Calculated properties

NaBiHf2O6 (sodium bismuth hafnium oxide) in #146, fixed NaBiTi2O6 cell; PBEsol; hole mass (harmonic mean over directions): 1.965 m_e
Ge3SiO8 in P2/m, +2% biaxial strain in the (100) plane; PBE; hole mass (harmonic mean over directions): 1.634 m_e; energy relative to the unstrained cell: 9.364 meV/atom; mean in-plane stress, positive in tension: 8.185 GPa
cubic CsGeI3 in Pm-3m; r2SCAN; hole mass (harmonic mean over directions): 0.051 m_e; shear modulus (Hill average): 12.85 GPa; Young's modulus (Hill average): 31.89 GPa; elastic constant C11: 44.07 GPa; elastic constant C12: 8.71 GPa
Ga5P4As in #160; BLYP; hole mass (harmonic mean over directions): 0.201 m_e